Simulation summary

[MS2] CoHf2Pt2Si4 (Imm2): atomic volume = 16.7 A^3/atom
[DFT (PBE)] Co4CuRu (C2/m), +2.4% [100] uniaxial strain: maximum distance from Ru to its first-shell neighbors = 2.579 Å, average lateral strain = -0.514 %
[PBE+D3(BJ)] S3SeSnV (P3m1), +2.4% shear deformation between [11-20] and [1-100]: spin polarization P close to the Fermi level = 87.97 %, largest local spin magnetic moment μ_spin = 1.151 Bohr magnetons, E_strained − E_unstrained = 1.667 meV/atom, shear stress τ = 1.049 GPa
[DFT (PBEsol)] MgO4Zn3 (P3m1), ε_biax = +2.4% in the (0001) plane, all other strains zero (remark: doubtful): orientationally averaged electronic relative permittivity ε_r,∞ = 4.665, polarization-averaged long-wavelength refractive index = 2.160
[MACE-MPA-0 (machine-learned potential)] ReSSe, two-dimensional (2D) nanosheet: formation energy per atom = -0.38 eV per atom
[WC] Hf4ZrS10, sheet: computed minimum direct band gap = 1.080 eV
[DFT (PBE)] CdO6Sc2Sn (P-6m2): formation energy per atom = -2.11 eV per atom
[DFT (PBE)] HfN2Sc (P4/nmm): cell parameter a = 3.200 Å, c-axis length = 9.058 Å, ρ_calc = 9.004 g/cc, average nearest-neighbour interatomic distance = 2.221 Å
[DFT (PBE)] Pb3Se4Sn (P4/mmm), +2.4% [110] uniaxial strain: E_strained − E_unstrained = 5.304 meV/atom, tension-positive uniaxial stress = 2.337 GPa
[revPBE] GaSe, sheet, +1% biaxial strain in its plane: electron affinity = 3.65 eV
[DFT-LDA] TaC (P-62m): C33 = 574.0 GPa, C44 = 149.4 GPa
[DFT (PBEsol)] N3Ti2Zr (P-3m1), under biaxial strain of -3% in the (10-10) plane: density of states N(E) averaged over approximately E_F ± 0.2 eV = 0.347 states/eV per atom, E_strained − E_unstrained = 34.80 meV/atom, average in-plane normal stress (+ tensile, − compressive) = -18.74 GPa
[PET-OMAD-S (machine-learned potential)] W3MoO12 (Pmm2), +1.2% uniaxial strain along [010]: atomic volume = 14.0 A^3/atom
[GW (G0W0@PBE)] Hf2O8SiZr (I-4m2): computed energy band gap = 5.91 eV
[PET-OMAD-S (machine-learned potential)] N2NbTi (P-6m2): bulk modulus K = 275 GPa
[DFT (PBE)] AgFOSr (P4/nmm), at 2 gigapascals: (V − V_0)/V_0 = -2.634 %
[vdW-DF-cx] Ni2Zr (Fd-3m): wavenumber of the lowest-lying optical phonon at the Brillouin zone centre (negative if imaginary) = 86.28 cm⁻¹
[DFT (PBEsol)] CaHgOS (P6_3mc), under biaxial strain of -0.8% in the (0001) plane: E_strained − E_unstrained = 0.866 meV/atom, average in-plane normal stress (+ tensile, − compressive) = -0.907 GPa
[r2SCAN meta-GGA] CaCr4O12Zn3 (Im-3): magnetic moment per atom = 0.40 μB per atom
[DFT-LDA] Na2Pt (P63/mmc), +1.5% biaxial strain in the (10-10) plane, other dimensions held (remark: without LO-TO splitting): highest phonon wavenumber at q = 0 (without LO–TO splitting) = 238 cm⁻¹
[r2SCAN meta-GGA] InGaS3 (C2/m), +0.5% biaxial strain in the (001) plane: maximum distance from In to its first-shell neighbors = 2.878 Å, out-of-plane strain normal to (001) = -0.277 %
[optB86b-vdW] BiSbSe3, sheet (remark: doubtful): electron affinity = 5.15 eV
[r2SCAN meta-GGA] CuCo2Ni (Pmm2): magnetic moment per atom = 1.08 μB per atom
[PBE+D3(BJ)] sodium orthoplumbate (Na4PbO4) (P-1) (remark: doubtful): direction-averaged hole mass m_h (harmonic mean) = 1.587 m₀
[PBE+D3(BJ)] PtSSe (C2/m), ε_biax = +4.5% in the (010) plane, all other strains zero: average nearest-neighbour interatomic distance = 2.461 Å, minimum first-shell distance around S = 2.424 Å, maximum distance from S to its first-shell neighbors = 2.439 Å
[PET-MAD-S 1.6 (machine-learned potential)] AgCl2Na (R-3m): formation energy per atom = -1.38 eV per atom
[DFT (PBE)] GaN3ScY (C2/c), using the ScInGaN3 cell parameters: average nearest-neighbour interatomic distance = 2.172 Å, average of the 6 shortest interatomic distances from the Y site = 2.312 Å
[DFT (PBE)] As2MnNi (P-3m1), under biaxial strain of -1.2% in the (0001) plane (remark: not the ground state): out-of-plane strain normal to (0001) = 1.220 %
[DFT (PBE)] Li2MgMnPd4 (R-3m), under biaxial strain of -2.4% in the (0001) plane: magnetic moment per atom = 0.56 μB per atom
[MACE-MPA-0 (machine-learned potential)] AlInO6Sc2 (Cm): wavenumber of the lowest-lying optical phonon at the Brillouin zone centre (negative if imaginary) = -106.2 cm⁻¹
[MACE-MPA-0 (machine-learned potential)] BGa3In4N8 (Pm): atomic volume = 12.9 A^3/atom
[DFT-LDA] hexagonal boron nitride, under biaxial strain of -2% in the (0001) plane: E_strained − E_unstrained = 26.72 meV/atom, average in-plane normal stress (+ tensile, − compressive) = -25.38 GPa